Computed values

Calculations on Pd substituting for Nb in NbIr [P4/mmm] (1 in 16) with HSE06 yield a ΔE<sub>sub</sub> of 0.00 eV.

Calculations on the point defect Sc<sub>Ti</sub> in TiS<sub>2</sub> [I4<sub>1</sub>/amd, tetragonal] (1 in 8) with HSE06 yield a ΔE<sub>sub</sub> of -0.18 eV.